First-principles data

According to HSEsol, a hexagonal Y2RuFe3(10-10) slab (space group #194) (t_film = 13.1 Å) (remark: doubtful: it includes the strain energy of another functional's geometry) has a surface energy of 1.33 J/m2.